[r2SCAN] Na3VO3Se (space group R3c): volume = 17 Å³/atom
[r2SCAN] LaIrPtGeSi (space group P4/nmm): volume = 18 Å³/atom
[vdW-DF-cx] SnBr2 (space group Fm-3m): volume = 31 Å³/atom
[HSE06] CuAuI4 (space group P2/c): volume = 41 Å³/atom